## RuGeSi in P4/nmm, no. 129, (001) face, 10.7-Å-thick slab
WC results
remark: doubtful: it includes the strain energy of another functional's geometry
surface energy: 1.16 J/m²

## CoNi2Cu in R-3m, (11-20) surface, 4.9 Å film
PBEsol+SOC results
net magnetic moment: 0.77 μB per atom